Simulation summary

| formula | symmetry | functional | remark | result |
|---|---|---|---|---|
| Ge1 Zr1 | F-43m | LAK | doubtful: it includes the strain energy of another functional's geometry | formation energy from the elements 0.20 eV/atom |
| Fe1 N2 Ti7 | Fm-3m | LDA (VWN) | not the ground state | magnetic moment 0.18 Bohr magnetons per atom |